Simulation summary

1. α-AlF3(01-12) at its sixfold site, reaction Al(NMe3)2* + 3 F* → Al vacancy + AlF3(NMe3)2(g) at a top Al atom (originally bonded to 6 F), 1.92 nm² cell: ωB97M-V//r2SCAN+rVV10 (remark: not checked against measurements; a state may be metastable) desorption energy of the etch product 3.88 eV
2. amorphous In-Ga oxide (In:Ga = 1:5), O atom (bonded to 3 Ga at 1.84 to 2.02 Å), defect-free, quenched sample 3: LAK on r2SCAN geometries (remark: such values missed their lab check; a learned potential made the glass) quadrupole coupling C_Q of ¹⁷O 3.69 MHz
3. zinc-blende gallium arsenide [F-43m, no. 216], Pd-on-Ga substitution, charge -1, spin 1, about C3v symmetry, nucleus: Pd with 4 As at 2.44 to 2.46 Å, part of the defect and with the most spin: hybrid DFT (HSE06) (remark: transition-metal guests' couplings missed their lab check; the ground state is unsure; sensitive to the k-mesh; the orbital term is left out, and may be large) principal ¹⁰⁵Pd hyperfine value (smallest in size) 23.8 MHz, principal ¹⁰⁵Pd hyperfine value (middle in size) 23.8 MHz, principal ¹⁰⁵Pd hyperfine value (largest in size) 55.3 MHz, core-polarization part of the isotropic ¹⁰⁵Pd hyperfine coupling 10.2 MHz
4. amorphous oxide with a metal composition of In:Ga:Zn = 2:3:1, Zn atom (bonded to 4 O; 3.02 Å from the defect) at an O vacancy holding two H (charge 0; as two H on metals; the missing O was bonded to 2 In and 1 Ga; nearest metals Ga at 1.8 Å, In at 2.1 Å, In at 2.5 Å, Ga at 3.0 Å and Zn at 3.0 Å): HSE06 on r2SCAN geometries (remark: such values missed their lab check; a learned potential made the glass; the sign means little, as η is near 1) quadrupole coupling C_Q of ⁶⁷Zn -18.2 MHz
5. sapphire (alumina), Cu at an interstitial site, net spin 0 μB at charge +1 and 1 μB at charge 0: r2SCAN + one-dimensional multiphonon theory with HSE06 coupling (remark: one charge is never the lowest (negative U); from an extrapolated curve; other routes probably dominate; such values missed their lab check badly, and real capture can be far faster) direct multiphonon capture cross-section at 300 K (electron capture at charge +1) 1.1e-16 cm²
6. B1 magnesium oxide, Mg-site vacancy adjacent to a Na-on-Mg substitution, charge -1, spin 1, about C2v symmetry, nucleus: O with 4 Mg at 2.02 to 2.17 Å and 1 Na at 2.25 Å, with the most spin, mean of 2 alike: PBEsol on HSE06 geometries isotropic ¹⁷O hyperfine coupling a -10.5 MHz, axial ¹⁷O hyperfine coupling b (A∥ = a + 2b) -37.0 MHz, quadrupole coupling eQVzz/h of ¹⁷O -9.12 MHz, net spin on the atom (in its Voronoi cell) 0.529 electrons
7. single Zr dopant replacing a host atom 5.4 Å under the Cu(100) surface: BEEF-vdW on rescaled rev-vdW-DF2 geometries (remark: the same calculation in rev-vdW-DF2 missed its lab check on pure metals) substitution energy (Zr taken from solid Zr, Cu returned to solid Cu) 0.32 eV
8. the reaction HI* → H* + I* on Ru(0001) precovered with 1.3 dmpd per nm², 1.59 nm² cell, dmpd: 2,4-dimethylpentadienyl: RPBE//rev-vdW-DF2 (remark: any barrier to entering the layer is left out; the saddle is mainly another motion than the bond's breaking) energy of the transition state relative to the gas-phase reactant 0.12 eV
9. O vacancy near the interface between amorphous SiO2 and monolayer MoS2, SiO2 on top, 7.5 Å into the amorphous SiO2 from interface 1, at a site bonded to 2 Si, Fermi level at the VBM of monolayer MoS2, against O2 molecules: HISS (remark: one site in one model; not checked against measurements) formation energy (charge +1) 7.32 eV, formation energy (charge 0) 6.10 eV
10. LiIr3 [Imm2, no. 44]: PBEsol + Boltzmann transport (remark: the same calculation in r2SCAN missed its lab check) phonon-limited resistivity at 373 K (along a) 12.2 μΩ cm, phonon-limited resistivity at 373 K (along b) 30.9 μΩ cm, phonon-limited resistivity at 373 K (along c) 22.2 μΩ cm, phonon-limited resistivity at 373 K (averaged over directions) 18.8 μΩ cm
11. MoF5(ads) on Si-terminated t-MoSi2(112) (F precoverage = 14.5 nm⁻²), 1.24 nm² cell: rev-vdW-DF2 (remark: this method missed its lab check on clean surfaces; the surface itself rearranges; the layer rearranges into a lower form than its reference; an adsorbed state may be short-lived; it may split as it lands; the layer has a lower arrangement that the search missed; may include a further rebuilding of the surface) adsorption energy (negative if bound) -0.72 eV
12. HF-induced cleavage of the Si-C bond of Si(OH)3-CH2F in water (cluster model of an as-deposited or plasma-treated low-k film), 3 further explicit waters, etchant at 1 mol/L, associative path: ωB97M-V/SMD//B3LYP-D4 (remark: this method missed its lab check) Gibbs energy barrier at 25 °C (largest rise from the reactants or any minimum reached first) 147.7 kJ/mol, log10 of the Eyring rate per bond in s⁻¹ (25 °C, 1 mol/L of etchant) -13.1, log10 of the second-order Eyring rate constant per bond in L mol⁻¹ s⁻¹ (25 °C, dilute limit) -13.1
13. amorphous oxide with a metal composition of In:Ga:Zn = 10:1:1, In atom (with a share of the trapped electrons; neighbours O at 2.09, 2.13, 2.20 and 2.20 Å; nearest metal In at 2.88 Å; 2.76 Å from the defect) at interstitial H (charge -1; as a hydroxyl; nearest metals In at 2.7 Å, In at 2.8 Å, In at 2.8 Å, In at 3.0 Å and In at 3.0 Å): LAK on r2SCAN geometries (remark: such values missed their lab check, which had only other elements; a learned potential made the glass; metals trap two of the electrons, and in HSE06 such forms are almost never as stable as charge +1; includes a lasting rearrangement of the glass) quadrupole coupling C_Q of ¹¹⁵In 224 MHz, field-gradient asymmetry η 0.66
14. lanthanum-doped tetragonal Hf0.5Zr0.5O2 (space group P42/nmc) with La on 12.5% of its cation sites and compensating vacancies on 3.12% of its O sites, clamped to the polar phase's (111) plane at -2% biaxial strain, in its own lowest orientation, one quasi-random Hf14Zr14La4O62 cell: DFT-LDA (remark: the same calculation in r2SCAN+rVV10 missed its lab check; the tetragonal cell is distorted, and is tetragonal only on average) energy relative to the antipolar Pbca film -49.8 meV per formula unit
15. Se-site-doped 2H-WSe2 (P63/mmc) with an atomic ratio Sb/(Se + Sb) of 1% (3.2×10²⁰ cm⁻³), bulk layered crystal, periodic array of neutral dopants, at the undoped r2SCAN+rVV10 lattice: r2SCAN on r2SCAN+rVV10 geometries (remark: not checked against measurements) change from spin-orbit coupling in the Fermi level's depth in the band (undoped host with as many holes in rigid bands) -0.033 eV
16. adsorbed Rh(C2H4)2(acac) on rhodium (111) carrying 15.9 Zn adatoms/nm², 1.57 nm² cell, acac: acetylacetonate: RPBE//rev-vdW-DF2 (remark: the same calculation in rev-vdW-DF2 missed its lab check on clean surfaces) adsorption energy (negative if bound) 0.46 eV
17. hexagonal lanthanum oxide, H at an interstitial site adjacent to a Sr-on-La substitution, charge 0, C1 symmetry, local vibrational mode: the 3rd highest of 3, a bend or wag of H across its bond to O: DFT (r2SCAN) (remark: may lie within the host's longitudinal optical band) share of the mode's kinetic energy (on the defect's H) 0.65, share of the mode's kinetic energy (on an O 0.97 Å from the defect's H) 0.06, share of the mode's kinetic energy (on a nearby O) 0.04, angle of the motion from the c axis (for the defect's H) 54 degrees
18. adsorbate-free Mo(110), band of the symmetric C-H stretch of CH3 bonded to N (one mode per cell) at the reacting site after the step NMe2* → NMe* + CH3* (earlier: NMe2 is adsorbed alone), 1.1 nm² cell: DFT (PBEsol) (remark: the product may have lower forms) mean length of the stretching bonds 1.106 Å
19. MgZnO2 [Pmc2_1, no. 26], Cd-on-Mg substitution, an ordered alloy: DD-RSH-CAM (remark: a further charge may be stable) highest stable charge 1 e, lowest stable charge 0.00 e
20. oxidative addition of PH3 to Rh(acac)(CO) to form RhH(acac)(PH2)(CO) in the gas phase, acac: acetylacetonate: r2SCAN-D4//ωB97X-D3(BJ) (remark: the same calculation in ωB97M-V missed its lab check on transition metals' reaction enthalpies; the bond is only partly broken in the product) reaction enthalpy at 298 K -151.3 kJ/mol
21. an O vacancy with added H near the interface of amorphous Al2O3 on β-Ga2O3(-201), 1.4 Å into the amorphous Al2O3 from interface 1: TASK (remark: one site in one model; the passivant doesn't stay bonded at the defect; its depth differs with its charge; the same calculation in HSE06 missed its lab check) transition level above valence band of β-Ga2O3 (+3/+1) 2.23 eV
22. carbon at the Σ11 [1-10](332) symmetrical tilt grain boundary in body-centered cubic tungsten, interstitial, 4.25 solute atoms per nm²: PBEsol + Landauer transport (remark: the same calculation in r2SCAN missed its lab check on pure metals' clean boundaries; the functionals differ widely on the added resistance; may not be converged) specific resistance added to the clean boundary's -0.020 fΩ m², specific resistance 1.52 fΩ m², mean electron reflection probability 58.4 %, Landauer conductance per area 0.3840 ×10¹⁵ S/m²
23. pair of neutral Os and Hg atoms in vacuum, lowest electronic state found, head-on collision, by centre-of-mass energy: scalar-relativistic ωB97M-V (remark: not checked against measurements; lacks spin-orbit coupling, which matters here) distance of closest approach (at 1 eV) 2.309 Å, distance of closest approach (at 3 eV) 2.106 Å, distance of closest approach (at 10 eV) 1.842 Å, distance of closest approach (at 30 eV) 1.574 Å, distance of closest approach (at 100 eV) 1.276 Å
24. β-gallium oxide [C2/m, no. 12], Li at an interstitial site adjacent to a Fe-on-Ga substitution, charge +1, spin 5/2, on the Ga site with 6 O at a mean 2.00 Å, about C1 symmetry, nucleus: Ga with 4 O at 1.83 to 1.86 Å, 3.3 Å from the atom with the most spin: DD-PBE0 on HSE06 geometries (remark: the isotropic part lacks core polarization) isotropic ⁶⁹Ga hyperfine coupling a 5.16 MHz, axial ⁶⁹Ga hyperfine coupling b (A∥ = a + 2b) 0.79 MHz
25. Sn segregated to the coincidence interface between Cu(111) and W(110), one solute atom per 1.11 nm², matched at 10:8 surface cells, rotated by 5.3°, W strained by -0.3% and -2.3%: RPBE (remark: the same calculation in r2SCAN missed its lab check; an idealized interface, with no sites tried inside the W; the conductor would break within itself first) Rice-Wang change in the work of separation per solute atom (negative if embrittling) (solute on the Cu fracture surface) -0.86 eV
26. aqueous-phase OH⁻ attack cleaving the Hf–N linkage of the HfF3-NHHf(OH)3 cluster representing an oxidized hafnium nitride surface, 3 further explicit waters, etchant at 1 mol/L, hydrolysis: ωB97M-V/SMD//B3LYP-D4 (remark: this method missed its lab check; the change with temperature is unreliable; the metal has fewer neighbors than in many solids, so may react far more easily than its film; the metal may hold too few waters; ωB97M-V's barriers on metals are below measured ones; forms with a further bridge, which can be much lower, were left out) Gibbs energy barrier at 80 °C (largest rise from the reactants or any minimum reached first) 86.3 kJ/mol, log10 of the Eyring rate per bond in s⁻¹ (80 °C, 1 mol/L of etchant) 0.1
27. monoclinic zirconia [P2_1/c, no. 14], C at an interstitial site, net spin 0 μB at charge +4 and 1 μB at charge +3, in a metastable form at charge +4: DD-r2SCAN (remark: one charge is never the lowest (negative U); the host also self-traps holes; such values missed their lab check) vertical emission energy if radiative (hole capture at charge +3) 0.80 eV, vertical photoionization energy (hole release from charge +4) 5.01 eV
28. the reaction SiHCl3* → SiCl3* + H* on Ni/Si-terminated NiSi(111) precovered with 0.6 iPr-dad per nm², 1.54 nm² cell, iPr-dad: 1,4-diisopropyl-1,4-diazabutadiene: harmonic transition-state theory on RPBE//rev-vdW-DF2 (remark: may be too fast, as any rise to the separated fragments isn't counted; the reactant is unbound in this method, so this means little) log10 of the forward rate constant in s⁻¹ (200 °C) 7.1, log10 of the forward rate constant in s⁻¹ (300 °C) 7.9, log10 of the forward rate constant in s⁻¹ (400 °C) 8.5
29. wurtzite aluminum nitride, N self-interstitial adjacent to a Si-on-Al substitution, charge +1, spin 1/2, about Cs symmetry, nucleus: Al with 5 N at 1.85 to 2.20 Å, 2.2 Å from the atom with the most spin, mean of 2 alike: r2SCAN on HSE06 geometries (remark: the isotropic part lacks core polarization) isotropic ²⁷Al hyperfine coupling a 14.2 MHz, axial ²⁷Al hyperfine coupling b (A∥ = a + 2b) 2.74 MHz
30. zinc-blende indium phosphide [F-43m, no. 216], Be-on-In substitution, charge -1, Td symmetry, atom: the defect's Be, with 4 P as neighbours: DFT (r2SCAN) on-site force constant (stiffest axis, with all other atoms held) 5.56 eV/Å², on-site force constant (middle axis, with all other atoms held) 5.55 eV/Å², on-site force constant (softest axis, with all other atoms held) 5.55 eV/Å²
31. CuAu-type InGaAs2, Ca at an interstitial site, an ordered alloy, in the lowest form on its migration path: hybrid DFT (HSE06) (remark: a rival form or path lies close; not checked against measurements) lowest principal value of the elastic dipole (positive if it expands the crystal) (charge +2, Fermi level at the valence band top) 7.1 eV, middle principal value of the elastic dipole (positive if it expands the crystal) (charge +2, Fermi level at the valence band top) 11.7 eV, highest principal value of the elastic dipole (positive if it expands the crystal) (charge +2, Fermi level at the valence band top) 13.5 eV
32. a-GaZnO (Ga:Zn = 5:1), Ga atom (bonded to 4 O; 2.81 Å from the defect) at an O vacancy with one H 2.8 Å away (charge -1; as H on metal; the missing O was bonded to 3 Ga; the metals nearest to the vacant site are Ga at 1.5 Å, Ga at 1.6 Å, Ga at 2.3 Å, Ga at 2.9 Å and Ga at 3.1 Å): HSE06 on r2SCAN geometries (remark: such values missed their lab check; a learned potential made the glass; metals trap two of the electrons) quadrupole coupling C_Q of ⁷¹Ga -20.3 MHz